HfZrO4 (space group Pc, No. 7), pair made of nitrogen at the oxygen position and tungsten at the hafnium position, polar orthorhombic phase, Hf and Zr in alternate (001) planes, charge 0, spin 1/2, on the O site with 2 Hf and 1 Zr at a mean 2.11 Å, about C1 symmetry, nucleus: W with 1 N at 1.77 Å and 5 O at 1.99 to 2.30 Å, part of the defect and with the most spin
functional: DD-PBE0 on HSE06 geometries
remark: transition-metal guests' couplings missed their lab check; the orbital term is left out, and may be large; the isotropic part lacks core polarization
b(¹⁸³W) (hyperfine tensor with A∥ = a + 2b): -35.5 MHz